{"compound": "Nb2PdAl3", "space_group": "P63/mmc", "method": "DFT-r2SCAN", "abs. cross section per particle volume (small sphere in water, 400–700 nm) [μm²/μm³]": 14, "abs. cross section per particle volume (small sphere in water, 700–1350 nm) [μm²/μm³]": 4.6}
{"compound": "ScMgPdPt", "space_group": "P4mm", "method": "DFT-r2SCAN", "electronic density of states N(E_F) with SO coupling [per eV per atom]": 0.43}
{"compound": "Mg4Pd3Ga", "space_group": "P4/mmm", "method": "DFT-r2SCAN", "average partial charge on magnesium by Bader partitioning [e]": 1.58, "average partial charge on palladium by Bader partitioning [e]": -1.69, "average partial charge on gallium by Bader partitioning [e]": -1.25}
{"compound": "orthorhombic RbLiCu₂Cl₄", "space_group": "No. 23", "method": "r2SCAN+rVV10 shifted to the HSE06 gap", "refractive index for 589 nm light polarised parallel to the a-axis": 1.77, "index of refraction along b at a wavelength of 589 nm": 1.76, "index of refraction for c-polarized light (589 nm)": 1.77}
{"compound": "monoclinic RbNaHgI₄", "space_group": "No. 11", "method": "r2SCAN+rVV10", "average partial charge on rubidium by Bader partitioning [e]": 0.84, "average partial charge on sodium by Bader partitioning [e]": 0.88, "average partial charge on mercury by Bader partitioning [e]": 0.41, "average partial charge on iodine by Bader partitioning [e]": -0.53}
{"compound": "tetragonal LaCu₉Zn₂", "space_group": "No. 141", "method": "DFT-r2SCAN", "Zn NQCC (absolute value) [MHz]": 7.05, "highest pure quadrupole resonance frequency of zinc [MHz]": 2.02}
{"compound": "monoclinic Ni₇Si₃", "space_group": "No. 12", "method": "DFT-r2SCAN", "bare conduction-electron plasma energy E_p [eV]": 3.84, "lowest principal unscreened plasma frequency [eV]": 3.18, "lowest plasmon energy ħω_pl [eV]": 20.79, "localized surface plasmon resonance quality factor −ε_1/ε_2 at 633 nm": 0.20, "total solar absorptance of an opaque surface [%]": 41, "daylight transmittance of a 10 nm film [%]": 27}
{"compound": "Co2(TeO3)F2", "space_group": "Pnma", "method": "r2SCAN+U", "elastic tensor component C44 [GPa]": 43.8, "elastic tensor component C55 [GPa]": 40.0, "elastic tensor component C66 [GPa]": 48.1}